Computed values

TiPtNiCd (#119), lattice fixed to that of TiPtNiZn
functional: LAK
magnetic moment: 0.01 μB/atom

Sr₂NiO₄ (#139), ↑↓↑↓ spin stacking of (101) planes
functional: DFT-HSE06
magnetic moment: 0.04 μB/atom

Co₃Ni₃Ru₂ (#47)
functional: DFT-r2SCAN
magnetic moment: 1.30 μB/atom

W5Mn3 (P4/mmm)
functional: DFT-r2SCAN
magnetic moment: 0.58 μB/atom